{"formula": "pseudomorphic Ru film on the bare ZrN(100) surface", "xc": "RPBE", "remark": "the same calculation in r2SCAN+rVV10 missed its lab check on wetting; a stack has a lower form in a 2×2 cell", "formation energy per atom of monolayer 2 relative to the unstrained bulk metal [eV]": 0.31, "formation energy per atom of monolayer 3 relative to the unstrained bulk metal [eV]": 0.21}
{"formula": "Ni lattice-matched in-plane to an Au(110) substrate", "xc": "rev-vdW-DF2", "remark": "the same calculation in r2SCAN+rVV10 missed its lab check on wetting; two layers have merged into one denser, buckled layer; includes a change of the substrate itself; a form with a torn or sheared substrate is lower", "formation energy per atom of monolayer 2 relative to the unstrained bulk metal [eV]": 0.85}
{"formula": "pseudomorphic Ir on Au(110)", "xc": "PBEsol", "remark": "the same calculation in r2SCAN+rVV10 missed its lab check on wetting; two layers have merged into one denser, buckled layer; includes a change of the substrate itself; a form with a torn or sheared substrate is lower", "formation energy per atom of monolayer 2 relative to the unstrained bulk metal [eV]": -0.05}
{"formula": "Nb lattice-matched in-plane to an Re(0001) substrate", "xc": "RPBE", "remark": "the same calculation in r2SCAN+rVV10 missed its lab check on wetting; a layer relaxed to another structure in this method", "formation energy per atom of monolayer 2 relative to the unstrained bulk metal [eV]": 0.27, "formation energy per atom of monolayer 3 relative to the unstrained bulk metal [eV]": 0.26}